RPBE//rev-vdW-DF2 predicts that Ru(acac)2(CO)2 adsorbed on Ru(10-11) (acac: acetylacetonate) (remark: the same calculation in rev-vdW-DF2 missed its lab check) has an adsorption energy (negative if bound) of -0.22 eV and a formation energy (against Ru(s), CH4(g), H2O(g) and H2(g)) of 16.24 eV.
r2SCAN+rVV10//rev-vdW-DF2 predicts that NH3 adsorbed on Rh(211) precovered with 5.6 Cl per nm² (1.07 nm² cell) (remark: the same calculation in rev-vdW-DF2 missed its lab check on clean surfaces; the slab's lower magnetic state isn't used) has an adsorption energy (negative if bound) of -1.60 eV and a change in adsorption energy from the clean surface (positive if weaker) of -0.28 eV.
rev-vdW-DF2 predicts that CH₃CH₂I adsorbed on the Mo(110) surface precovered with 5.3 × 10^14 Br atoms/cm² (A = 1.12 nm²) (remark: this method missed its lab check on clean surfaces) has an adsorption energy (negative if bound) of -0.89 eV and a change in adsorption energy from the clean surface (positive if weaker) of 0.51 eV.
r2SCAN+rVV10//rev-vdW-DF2 predicts that SiHCl₃ adsorbed on a silicon-terminated Mo₃Si(110) slab precovered with 14.8 fluorine atoms per nm² (A = 1.35 nm²) (remark: the same calculation in rev-vdW-DF2 missed its lab check on clean surfaces; the surface itself rearranges; the layer rearranges into a lower form than its reference; may include a further rebuilding of the surface) has an adsorption energy (negative if bound) of -0.35 eV.
rev-vdW-DF2//r2SCAN+rVV10 gives HfCp(NMe2)3 adsorbed on GaN(0001), with OH on three in four of the top Ga atoms and H2O on the rest (non-dissociative adsorption, θ = 0.95 nm⁻²) (remark: not checked against measurements; the slab has an unscreened polarization field; the surface is metastable, as it has a lower form) an adsorption energy (negative if bound) of -0.64 eV.
rev-vdW-DF2 predicts that SiH₃CH₃ adsorbed on tetragonal MoSi₂(110) with mixed Mo/Si termination (remark: this method missed its lab check) has an adsorption energy (negative if bound) of -1.36 eV and a formation energy (against CH4(g), SiH4(g) and H2(g)) of -1.12 eV.
r2SCAN+rVV10 predicts that CF₂ on AlN(101̄0) with each top-layer Al capped by one F and each top-layer N by one H (non-dissociative adsorption, θ = 1.08 nm⁻²) (remark: not checked against measurements; at best metastable, as a reacted form is lower in r2SCAN+rVV10) has an adsorption energy (negative if bound) of -0.43 eV.
rev-vdW-DF2 predicts that Al/Ru-terminated RuAl(110) with adsorbed RuF₅ (remark: this method missed its lab check) has an adsorption energy (negative if bound) of -5.42 eV and a formation energy (against Ru(s), HF(g) and H2(g)) of -1.03 eV.
optB88-vdW//rev-vdW-DF2 predicts that Ir(EtCp)(CO)2 adsorbed on Ir(111) precovered with 7.4 O per nm² (1.61 nm² cell) (remark: the same calculation in rev-vdW-DF2 missed its lab check on clean surfaces) has an adsorption energy (negative if bound) of -1.91 eV.